First-principles data

HSE06 run on hexagonal Ca10V3O12(PO4)3F2 in P-6, No. 174, (10-11) surface plane, O-terminated, with a half-occupied layer of Ca, O, O and CaOP beneath, from the bulk band edges finished: conduction band minimum below the vacuum level = 1.9 eV
r²SCAN run on tetragonal ZnGa2SiAs4 in I-42m, No. 121 finished: E_f = -0.4 eV atom⁻¹
r2SCAN+rVV10 run on β-GaS in P63/mmc finished: E_f = -0.8 eV atom⁻¹ [lab value: formation enthalpy = -50 kcal/mol (298 K)]
r2SCAN with HSE06 band edges run on CuMg2InS4 in I-42m, Ni on Mg's site (remark: further charges may be stable) finished: zero-phonon line (ZPL) for electron capture at q = +1 = 1.77 eV, d_FC (electron capture, initial charge state +1) = 0.22 eV, average vibrational quantum for electron capture by a centre of charge +1 = 30 meV, lower bound on the Huang–Rhys factor S for electron capture in charge state +1 = 7.3, classical activation energy for non-radiative electron capture by a centre of charge +1 = 2.75 eV, peak emission energy E_em for electron capture at charge +1 (if radiative) = 1.55 eV